Simulation summary

| compound | space group | system | functional | remark | defect formation energy [eV] |
|---|---|---|---|---|---|
| trigonal Hf₂S₃Se₅Sn₂ | No. 156 | neutral Sn_Hf defect (site 1 of 2), 36-atom host supercell, chemical potentials taken from the elemental phases | r2SCAN+D3(BJ) | - | 4.13 |
| monoclinic Ag₃S₃Te | No. 11 | neutral Va_S defect (site 1 of 3), 28-atom host supercell, chemical potentials taken from the elemental phases | DFT (LDA) | doubtful: it includes the strain energy of another functional's geometry | 1.25 |
| tetragonal Cl₄Cs₂F₂Mn | No. 139 | neutral Va_Mn defect, 36-atom host supercell, chemical potentials taken from the elemental phases | r2SCAN+rVV10 | doubtful: it includes the strain energy of another functional's geometry | 11.91 |
| rhombohedral Au₃Ni₈Sc | No. 160 | neutral Va_Ni defect (site 2 of 4), 36-atom host supercell, chemical potentials taken from the elemental phases | DFT-r2SCAN | - | 1.01 |
| tetragonal RuSiY | No. 129 | neutral Va_Si defect, 24-atom host supercell, chemical potentials taken from the elemental phases | DFT-r2SCAN | - | 4.38 |
| tetragonal As₂O₈ScY | No. 119 | neutral Va_As defect (site 1 of 2), 36-atom host supercell, chemical potentials taken from the elemental phases | DFT-r2SCAN | - | 12.44 |
| orthorhombic Mn₂Ni₉Pt | No. 65 | neutral Nᵢ defect, 24-atom host supercell, chemical potentials taken from the elemental phases | DFT-r2SCAN | doubtful: it includes the strain energy of another functional's geometry | 0.79 |
| tetragonal Cd₂La₂O₂PSb | No. 99 | neutral Va_La defect (site 1 of 2), 32-atom host supercell, chemical potentials taken from the elemental phases | PET-OMat-S (machine-learned potential) | - | 6.31 |